Calculated properties

At the PBE0-D3(BJ)/SMD//B3LYP-D4 with 12 explicit outer waters level, the dissociation of [BiF(H2O)7]²⁺ into [BiF(OH)(H2O)3]⁺, H⁺ and 3 H2O in water (remark: the same calculation in ωB97M-V/SMD missed its lab check; the method's mean absolute error on like measurements is 2.2 log units) shows an acidity constant pK_a at 25 °C of -1.3.